Nb in Pm3̄n was studied in r2SCAN meta-GGA, where its formation energy equals 0.10 eV per atom.
Pd₃AgAuZn₄Al in P4mm was studied in r2SCAN+rVV10, where its formation energy equals -0.47 eV per atom.
A-type Y2O3 in P-3m1 was studied in r2SCANh, where its formation energy equals -3.84 eV per atom. In experiments on Y2O3 (C-type, Ia-3), the formation enthalpy is -1878.2 kJ/mol (298 K).
Within HSE06 hybrid DFT, Ga₂RuO₆ in Pbcn is found to have a formation energy of -1.28 eV per atom.
Within r2SCAN meta-GGA, ScNiAs in F-43m is found to have a formation energy of -1.08 eV per atom.
CuTiTaO₅ in P2₁ was studied in r2SCAN meta-GGA, where its formation energy equals -2.62 eV per atom.
Fe₂W₂O₉ in P2₁/m was studied in r2SCAN meta-GGA, where its formation energy equals -1.95 eV per atom.
Within r2SCAN+rVV10, Mg3SbP in P63cm is found to have a formation energy of -0.63 eV per atom.
Within r2SCAN meta-GGA, W₂Ge in P2₁/m is found to have a formation energy of 0.10 eV per atom.
SrW₅Ge₃ in P3̄m1 was studied in r2SCAN meta-GGA, where its formation energy equals -0.07 eV per atom.
Within r2SCAN meta-GGA, TmScS₃ in Pnma is found to have a formation energy of -2.28 eV per atom.
SrNbWO₆ in Pmn2₁ was studied in r2SCAN meta-GGA, where its formation energy equals -2.84 eV per atom.
Within r2SCAN meta-GGA, Li2Ti2VN5 in P-1 is found to have a formation energy of -1.35 eV per atom.
Within r2SCAN+U, Cu₃NiO₆ in P2₁/m is found to have a formation energy of -0.69 eV per atom.
BaPd₂Al₂ in I4/mmm was studied in r2SCAN meta-GGA, where its formation energy equals -0.69 eV per atom.
H2Si2CO3 in R3m was studied in r2SCAN+rVV10, where its formation energy equals -1.80 eV per atom.
Within r2SCAN+U+rVV10, CoSnF₇ in P1̄ is found to have a formation energy of -2.40 eV per atom.
Within HSE06 hybrid DFT, trigonal Cs₃Sb₂Br₉ is found to have a formation energy of -1.29 eV per atom.
Within r2SCAN meta-GGA, SrFeF₅ in C2/c is found to have a formation energy of -3.30 eV per atom.
Within HSE06 hybrid DFT, Ba₄Mo₂TcO₁₂ in R3̄m is found to have a formation energy of -2.47 eV per atom.
CaVN₂ in R3̄m was studied in DFT (PBEsol), where its formation energy equals -1.13 eV per atom.
CoRuO₄ in I4₁md was studied in r2SCAN+U, where its formation energy equals -1.15 eV per atom.
Within r2SCAN meta-GGA, Co2Hf2NbN5 in C2/m is found to have a formation energy of -1.09 eV per atom.
Within r2SCAN+U+rVV10, FeScSb₂O₆ in P1̄ is found to have a formation energy of -2.12 eV per atom.
Within r2SCAN+rVV10, SnOS in I4/m is found to have a formation energy of -1.16 eV per atom.
Within r2SCAN+rVV10, Mg₃O₂S in Pmm2 is found to have a formation energy of -2.50 eV per atom.
Within r2SCAN meta-GGA, Sc₂GaN₃ in Imm2 is found to have a formation energy of -1.64 eV per atom.
La₄Ti₂O₉ in P2/c was studied in r2SCAN+U, where its formation energy equals -3.56 eV per atom.
Within r2SCAN meta-GGA, NiMo2N3 in P-31m is found to have a formation energy of -0.37 eV per atom.
(CH₃F)₂(Cl₂) in P2₁/c was studied in rev-vdW-DF2, where its formation energy equals -0.50 eV per atom.
Within r2SCAN meta-GGA, GaTaO₂ in P6̄m2 is found to have a formation energy of -1.87 eV per atom.
ZnMn₂SiS₅ in Cmm2 was studied in r2SCAN+rVV10, where its formation energy equals -0.94 eV per atom.